Computed values

With r²SCAN+rVV10, we obtain for LaSc2O4 (space group Cmcm, #63) a bulk modulus B0 of 175 GPa.

With LDA, we obtain for FeB-type HfB a bulk modulus B0 of 213 GPa.

With r2SCAN, we obtain for K2Bi8Se13 (space group C2/m, #12) a bulk modulus B0 of 29 GPa.

Calculations on CaTaO2N (space group Pnma, #62) with r2SCAN yield a bulk modulus B0 of 199 GPa.

Calculations on ZrNi5B2 (space group P2_1/m, #11) with r2SCAN yield a bulk modulus B0 of 222 GPa.

With r2SCAN, we obtain for ScRh4In3 (space group I4/mmm, #139) a bulk modulus B0 of 168 GPa.

With r2SCAN, we obtain for Dy3Ir3Ga8 (space group Immm, #71) a bulk modulus B0 of 112 GPa.

With r²SCAN+rVV10, we obtain for YZn2 (space group Fd-3m) a bulk modulus B0 of 79 GPa.

With r2SCAN, we obtain for Sc4S3 (space group Cmmm, #65) a bulk modulus B0 of 93 GPa.

With r2SCAN, we obtain for DyNi2Si2 (space group I4/mmm, #139) a bulk modulus B0 of 149 GPa.

Calculations on MnNiAs (space group P-62m, #189) with r2SCAN yield a bulk modulus B0 of 118 GPa.

With r2SCAN, we obtain for Tl5BiTe4 (space group C2/m) a bulk modulus B0 of 23 GPa.